Computed values

Crystal	Space group	Functional	Bulk modulus [GPa]
C15 ScAl2	-	PBEsol	93
Sr2Cu(BO3)2	P21/c	r2SCAN	86
Sc6Rh5	Immm	r2SCAN	125
Na2SnSe3	P21/c	PBEsol	14
Ba2ThS4	I-42d	r2SCAN	56
Sr2Mg3Al	P63/mmc	r2SCAN+rVV10	32
Y2Ir6B	Fm-3m	r2SCAN	239
TlGeF3	P1	r2SCAN+rVV10	15